Computed values

According to r2SCAN, a (110) slab of Mg5Zn intermetallic [P4/mmm, no. 123] (4.5 Å film) has a work function of 3.6 eV.
According to HSE06, a (010) slab of Ca2NiCuSn4 intermetallic [Amm2, no. 38] (10.9 Å film) has a work function of 3.8 eV.